r²SCAN+rVV10 run on a free-standing (111) film of 6 cation layers cut from polar orthorhombic (Pca21) ZrO2, polar axis c, with 1 × (OH⁻ added on the positive face and H⁺ added on the negative face), doped with 2 Gd for Zr and 1 O vacancy per 46 Å² cell, dopants in the outermost cation layer at the polarization's negative face (remark: not checked against measurements; includes a lasting rearrangement of the host) finished: doping reaction energy (reactant: bixbyite Gd2O3, by-product: monoclinic ZrO2) = -0.497 eV per Gd
PBEsol on r²SCAN+rVV10 geometries run on a free-standing (111) film of 6 cation layers cut from polar orthorhombic (Pca21) HfO2, polar axis c, with 1 × (OH⁻ added on the positive face and H⁺ added on the negative face), doped with 2 Gd for Hf and 1 O vacancy per 45 Å² cell, dopants in the outermost cation layer at the polarization's negative face (remark: not checked against measurements; includes a lasting rearrangement of the host) finished: doping reaction energy (reactant: bixbyite Gd2O3, by-product: monoclinic HfO2) = -0.505 eV per Gd